Calculated properties

| compound | space group | system | expt. | method | calculated band gap E_g [eV] |
|---|---|---|---|---|---|
| TaVN2 | P-6 | at 4.5 GPa | - | LDA | 0.00 |
| MoS2 (molybdenum disulfide) | - | nanosheet | - | PBE0@PBE | 2.99 |
| Be1 Li1 P1 | P4/nmm | under biaxial strain of +1.5% in the (001) plane | - | PBE | 1.13 |
| ordered Ga0.25Al0.75As | Pmm2 | - | Ga0.25Al0.75As (alloy, F-43m): band gap 2.0 eV (300 K, indirect, Schottky barrier photoresponse) | HSE06 | 2.12 |